First-principles data

crystal	space group	method	theoretical Eg^dir [eV]
Se₄Tl₃V	I4̄3m	HSE06	2.30